Task: estimate the r²SCAN with HSE06 band edges result for Cd on Ge's site in α-quartz GeO2 [P3121] (in the growth that favours it most, with chemical potentials relative to the elements of -1.98 eV for Cd and -3.08 eV for Ge) (remark: not converged with the cell's size; not checked against measurements).
Answer: formation energy in the +3 charge state with the Fermi level at the valence band maximum 0.32 eV, formation energy in the +2 charge state with the Fermi level at the valence band maximum 1.52 eV, formation energy in the +1 charge state with the Fermi level at the valence band maximum 3.52 eV, formation energy in the 0 charge state with the Fermi level at the valence band maximum 5.38 eV and formation energy in the -2 charge state with the Fermi level at the valence band maximum 11.03 eV

Task: estimate the HSE result for Sr incorporated on the Al sublattice in B3 AlP (using elemental reference phases for the atomic chemical potentials) (remark: not converged with the cell's size; not checked against measurements).
Answer: formation energy in the +1 charge state with the Fermi level at the valence band maximum 1.85 eV

Q: What does r²SCAN+rVV10 with HSE06 band edges give for interstitial Ag in wurtzite CdSe (under the most favourable growth conditions for the dopant, Δμ_Ag = 0 eV relative to the elemental phase) (remark: a lower state may be missing; not checked against measurements)?
A: The formation energy in the +1 charge state with the Fermi level at the valence band maximum is -0.24 eV and the defect formation enthalpy with the Fermi energy at midgap is 0.55 eV.

Task: estimate the r²SCAN with HSE06 band edges result for Er incorporated on the Mg sublattice in ordered Mg0.125Zn0.875Se [No. 216] (ordered alloy, at the chemical-potential limit that minimizes the defect formation energy, μ_Er = -2.82 eV and μ_Mg = -1.24 eV referenced to the elements) (remark: the guest's 4f shell is frozen; not checked against measurements).
Answer: formation energy in the +1 charge state with the Fermi level at the valence band maximum -0.39 eV, formation energy in the -1 charge state with the Fermi level at the valence band maximum 5.22 eV and defect formation enthalpy with the Fermi energy at midgap 0.86 eV

Task: estimate the r²SCAN+rVV10 with HSE06 band edges result for interstitial As in ordered GeSe0.25S0.75 [No. 2] (ordered alloy, under the most favorable growth conditions for the defect, Δμ_As = -0.16 eV relative to the elemental phase) (remark: a lower state may be missing; not checked against measurements).
Answer: formation energy in the +3 charge state with the Fermi level at the valence band maximum 1.21 eV, formation energy in the +2 charge state with the Fermi level at the valence band maximum 1.58 eV, formation energy in the 0 charge state with the Fermi level at the valence band maximum 2.16 eV, formation energy in the -1 charge state with the Fermi level at the valence band maximum 2.47 eV, formation energy in the -3 charge state with the Fermi level at the valence band maximum 6.37 eV and defect formation enthalpy with the Fermi energy at midgap 1.67 eV

Task: estimate the r²SCAN+rVV10 with HSE06 band edges result for Re on Pb's site in galena (PbS) [Fm-3m] (in the growth that favours it most, with chemical potentials relative to the elements of 0 eV for Re and -0.31 eV for Pb) (remark: the defect may not keep this charge in a larger cell; not checked against measurements).
Answer: formation energy in the +3 charge state with the Fermi level at the valence band maximum 1.47 eV

Q: What does r²SCAN+rVV10 with HSE06 band edges + a polaron self-interaction correction give for Hf incorporated on the Cd sublattice in CdTe (dopant-favourable growth limit, (Δμ_Hf, Δμ_Cd) = (-0.87, 0) eV with respect to the elements) (remark: not checked against measurements)?
A: The formation energy in the +1 charge state with the Fermi level at the valence band maximum is 0.81 eV.

Task: estimate the r²SCAN+rVV10 with HSE06 band edges result for C incorporated on the Se sublattice in paraguanajuatite (Bi2Se3) (Wyckoff 6c, CN = 3 (Bi), d_avg = 2.85 Å, growth conditions minimizing the formation energy, with μ_C − μ_C(element) = 0 eV and μ_Se − μ_Se(element) = -0.73 eV) (remark: not checked against measurements).
Answer: formation energy in the -1 charge state with the Fermi level at the valence band maximum 4.94 eV, formation energy in the -2 charge state with the Fermi level at the valence band maximum 5.58 eV and defect formation enthalpy with the Fermi energy at midgap 4.53 eV

Q: What does r²SCAN+rVV10 with HSE06 band edges give for Ir incorporated on the Mg sublattice in ordered Mg0.5Zn0.5Se [No. 115] (ordered alloy, at the chemical-potential limit that minimizes the defect formation energy, μ_Ir = 0 eV and μ_Mg = -2.33 eV referenced to the elements) (remark: not checked against measurements)?
A: The formation energy in the +2 charge state with the Fermi level at the valence band maximum is 0.96 eV, the formation energy in the +1 charge state with the Fermi level at the valence band maximum is 1.49 eV, the formation energy in the 0 charge state with the Fermi level at the valence band maximum is 2.61 eV, the formation energy in the -1 charge state with the Fermi level at the valence band maximum is 5.11 eV, the formation energy in the -2 charge state with the Fermi level at the valence band maximum is 8.07 eV and the defect formation enthalpy with the Fermi energy at midgap is 2.61 eV.

Q: What does r²SCAN+rVV10 with HSE06 band edges give for interstitial Cr in Mg3CdTe4 [P-43m] (an ordered alloy, in the growth that favours it most, with chemical potentials relative to the elements of 0 eV for Cr) (remark: a lower state may be missing; not checked against measurements)?
A: The formation energy in the +2 charge state with the Fermi level at the valence band maximum is -0.54 eV, the formation energy in the +1 charge state with the Fermi level at the valence band maximum is -0.13 eV, the formation energy in the 0 charge state with the Fermi level at the valence band maximum is 2.57 eV and the defect formation enthalpy with the Fermi energy at midgap is 1.24 eV.

Q: What does r²SCAN with HSE06 band edges give for F incorporated on the O sublattice in body-centered tetragonal NbO2 [No. 88] (at the 16f Wyckoff position with 3 Nb nearest neighbors averaging 2.08 Å, under the most favorable growth conditions for the defect, Δμ_F = -4.08 eV and Δμ_O = -3.82 eV with respect to the pure elements) (remark: a lower state may be missing; not checked against measurements)?
A: The formation energy in the +1 charge state with the Fermi level at the valence band maximum is -0.66 eV and the defect formation enthalpy with the Fermi energy at midgap is 0.09 eV.

Task: estimate the r²SCAN+rVV10 with HSE06 band edges result for interstitial Ag in As2Se3 [No. 12] (under the most favourable growth conditions for the dopant, Δμ_Ag = -0.16 eV relative to the elemental phase) (remark: a lower state may be missing; the defect may not keep this charge in a larger cell; not checked against measurements).
Answer: formation energy in the +2 charge state with the Fermi level at the valence band maximum 0.72 eV

Task: estimate the r²SCAN with HSE06 band edges result for Co incorporated on the Ta sublattice in B-Ta2O5 [No. 15] (dopant-favourable growth limit, (Δμ_Co, Δμ_Ta) = (-1.77, -8.07) eV with respect to the elements) (remark: an unsure finite-size correction; not checked against measurements).
Answer: formation energy in the +5 charge state with the Fermi level at the valence band maximum -1.27 eV

Q: What does r²SCAN with HSE06 band edges give for Ag incorporated on the Dy sublattice in cubic Dy2O3 (8a site, 6-fold coordinated by O, average neighbour distance 2.28 Å, at the chemical potentials giving the lowest formation energy, μ_Ag = 0 eV and μ_Dy = -7.83 eV referenced to the elements) (remark: the guest's 4f shell is frozen; not checked against measurements)?
A: The formation energy in the +2 charge state with the Fermi level at the valence band maximum is 0.36 eV, the formation energy in the +1 charge state with the Fermi level at the valence band maximum is 1.20 eV, the formation energy in the 0 charge state with the Fermi level at the valence band maximum is 2.46 eV, the formation energy in the -1 charge state with the Fermi level at the valence band maximum is 4.48 eV, the formation energy in the -2 charge state with the Fermi level at the valence band maximum is 7.09 eV and the formation energy in the -3 charge state with the Fermi level at the valence band maximum is 12.92 eV.

Task: estimate the r²SCAN with HSE06 band edges result for interstitial Pt in zircon (ZrSiO4) (under the most favourable growth conditions for the dopant, Δμ_Pt = 0 eV relative to the elemental phase) (remark: a lower state may be missing; an unsure finite-size correction; not checked against measurements).
Answer: formation energy in the +4 charge state with the Fermi level at the valence band maximum -2.54 eV and formation energy in the +3 charge state with the Fermi level at the valence band maximum -1.13 eV

Task: estimate the r²SCAN+rVV10 with HSE06 band edges result for Mn incorporated on the Al sublattice in ordered In0.75Al0.25As [No. 215] (ordered alloy, at the chemical-potential limit that minimizes the defect formation energy, μ_Mn = -1.04 eV and μ_Al = -1.22 eV referenced to the elements) (remark: not checked against measurements).
Answer: formation energy in the -1 charge state with the Fermi level at the valence band maximum 1.34 eV and defect formation enthalpy with the Fermi energy at midgap 0.82 eV

Task: estimate the r²SCAN+rVV10 with HSE06 band edges result for interstitial K in trigonal Te (under the most favourable growth conditions for the dopant, Δμ_K = -2.17 eV relative to the elemental phase) (remark: an unsure finite-size correction; a lower state may be missing; not converged with the cell's size; not checked against measurements).
Answer: formation energy in the +1 charge state with the Fermi level at the valence band maximum 1.59 eV and defect formation enthalpy with the Fermi energy at midgap 1.90 eV

Q: What does r²SCAN with HSE06 band edges + a hydrogenic model with r²SCAN's band mass give for Er incorporated on the Ba sublattice in tetragonal perovskite BaTiO3 (Δμ_Er = 0 eV, Δμ_Ba = 0 eV, relative to the elemental phases) (remark: the perfect host is probably unstable at 0 K; the guest's 4f shell is frozen; not checked against measurements)?
A: The formation energy in the 0 charge state with the Fermi level at the valence band maximum is -0.13 eV.

Task: estimate the r²SCAN with HSE06 band edges result for interstitial Mo in ordered AlSb0.125As0.875 [No. 216] (ordered alloy, under the most favorable growth conditions for the defect, Δμ_Mo = -0.16 eV relative to the elemental phase) (remark: a lower state may be missing; an unsure finite-size correction; not checked against measurements).
Answer: formation energy in the +3 charge state with the Fermi level at the valence band maximum 1.95 eV

Q: What does r²SCAN with HSE06 band edges give for interstitial Ag in ordered Ga0.25Al0.75P [No. 215] (ordered alloy, under the most favorable growth conditions for the defect, Δμ_Ag = 0 eV relative to the elemental phase) (remark: a lower state may be missing; not checked against measurements)?
A: The formation energy in the +1 charge state with the Fermi level at the valence band maximum is 0.99 eV, the formation energy in the -1 charge state with the Fermi level at the valence band maximum is 4.97 eV and the defect formation enthalpy with the Fermi energy at midgap is 2.15 eV.

Task: estimate the r²SCAN+rVV10 with HSE06 band edges result for Pd incorporated on the Bi sublattice in α-Bi2Te3 (dopant-favourable growth limit, (Δμ_Pd, Δμ_Bi) = (-0.54, -0.29) eV with respect to the elements) (remark: not checked against measurements).
Answer: formation energy in the 0 charge state with the Fermi level at the valence band maximum 1.23 eV, formation energy in the -1 charge state with the Fermi level at the valence band maximum 1.74 eV, formation energy in the -2 charge state with the Fermi level at the valence band maximum 2.51 eV, formation energy in the -3 charge state with the Fermi level at the valence band maximum 3.11 eV and defect formation enthalpy with the Fermi energy at midgap 1.23 eV

Task: estimate the r²SCAN with HSE06 band edges result for K incorporated on the Ca sublattice in fluorite CaF2 (dopant-favourable growth limit, (Δμ_K, Δμ_Ca) = (-4.77, -10.54) eV with respect to the elements) (remark: not checked against measurements).
Answer: formation energy in the -1 charge state with the Fermi level at the valence band maximum 3.28 eV and defect formation enthalpy with the Fermi energy at midgap -1.44 eV

Task: estimate the r²SCAN+rVV10 with HSE06 band edges result for Bi on Te's site in ZnTe [F-43m] (in the growth that favours it most, with chemical potentials relative to the elements of 0 eV for Bi and -1.07 eV for Te) (remark: the defect may not keep this charge in a larger cell; not checked against measurements).
Answer: formation energy in the +2 charge state with the Fermi level at the valence band maximum 1.19 eV

Task: estimate the r²SCAN with HSE06 band edges result for Ce incorporated on the Zn sublattice in ordered Mg0.5Zn0.5O [No. 26] (ordered alloy, at the chemical-potential limit that minimizes the defect formation energy, μ_Ce = -4.6 eV and μ_Zn = 0 eV referenced to the elements) (remark: the host itself is unstable; the chemical potentials are unsure; not checked against measurements).
Answer: formation energy in the +1 charge state with the Fermi level at the valence band maximum -1.23 eV

Task: estimate the r²SCAN+rVV10 with HSE06 band edges result for Rh incorporated on the Ge sublattice in ordered GeSe0.75S0.25 [No. 2] (ordered alloy, 2i site with mixed 1 S / 2 Se coordination, mean neighbour distance 2.53 Å, growth regime giving the lowest formation energy, Rh and Ge chemical potentials of -1.61 and 0 eV referenced to the elemental phases) (remark: not checked against measurements).
Answer: formation energy in the +1 charge state with the Fermi level at the valence band maximum 1.68 eV, formation energy in the -2 charge state with the Fermi level at the valence band maximum 3.77 eV and formation energy in the -3 charge state with the Fermi level at the valence band maximum 4.93 eV

Q: What does r²SCAN+rVV10 with HSE06 band edges give for Ta incorporated on the Sb sublattice in orthorhombic Sb2Se3 (Wyckoff 4c, CN = 5 (Se), d_avg = 2.84 Å, growth conditions minimizing the formation energy, with μ_Ta − μ_Ta(element) = -1.85 eV and μ_Sb − μ_Sb(element) = 0 eV) (remark: not checked against measurements)?
A: The formation energy in the +2 charge state with the Fermi level at the valence band maximum is -0.45 eV, the formation energy in the +1 charge state with the Fermi level at the valence band maximum is 0.66 eV, the formation energy in the -1 charge state with the Fermi level at the valence band maximum is 3.03 eV and the formation energy in the -2 charge state with the Fermi level at the valence band maximum is 4.03 eV.

Q: What does r²SCAN+rVV10 with HSE06 band edges give for Pd on Al's site in Al4Sb3As [P-43m] (an ordered alloy, in the growth that favours it most, with chemical potentials relative to the elements of -1.36 eV for Pd and -0.48 eV for Al) (remark: not checked against measurements)?
A: The formation energy in the +1 charge state with the Fermi level at the valence band maximum is 2.28 eV, the formation energy in the 0 charge state with the Fermi level at the valence band maximum is 2.62 eV, the formation energy in the -1 charge state with the Fermi level at the valence band maximum is 3.35 eV, the formation energy in the -2 charge state with the Fermi level at the valence band maximum is 4.75 eV and the defect formation enthalpy with the Fermi energy at midgap is 2.62 eV.

Q: What does r²SCAN with HSE06 band edges give for Cl incorporated on the As sublattice in luzonite Ga0.75Al0.25As (ordered alloy, at the chemical-potential limit that minimizes the defect formation energy, μ_Cl = -2.26 eV and μ_As = -0.9 eV referenced to the elements) (remark: not checked against measurements)?
A: The formation energy in the +2 charge state with the Fermi level at the valence band maximum is 0.54 eV, the formation energy in the +1 charge state with the Fermi level at the valence band maximum is 1.77 eV, the formation energy in the 0 charge state with the Fermi level at the valence band maximum is 2.81 eV, the formation energy in the -2 charge state with the Fermi level at the valence band maximum is 6.88 eV and the defect formation enthalpy with the Fermi energy at midgap is 2.21 eV.

Task: estimate the HSE result for Re incorporated on the In sublattice in ordered In0.125Al0.875N [No. 8] (ordered alloy, chemical potentials referenced to the elemental phases) (remark: a hybrid suits this metal reservoir poorly; not checked against measurements).
Answer: formation energy in the 0 charge state with the Fermi level at the valence band maximum 3.29 eV and formation energy in the -1 charge state with the Fermi level at the valence band maximum 7.34 eV

Q: What does r²SCAN with HSE06 band edges give for Mn incorporated on the Zr sublattice in ordered PbZr0.5Ti0.5O3 [No. 160] (dopant-favourable growth limit, (Δμ_Mn, Δμ_Zr) = (-4.33, -9.04) eV with respect to the elements) (remark: not checked against measurements)?
A: The formation energy in the +3 charge state with the Fermi level at the valence band maximum is -0.75 eV, the formation energy in the +1 charge state with the Fermi level at the valence band maximum is -0.11 eV, the formation energy in the 0 charge state with the Fermi level at the valence band maximum is 0.24 eV, the formation energy in the -1 charge state with the Fermi level at the valence band maximum is 2.21 eV, the formation energy in the -2 charge state with the Fermi level at the valence band maximum is 4.43 eV and the defect formation enthalpy with the Fermi energy at midgap is 0.24 eV.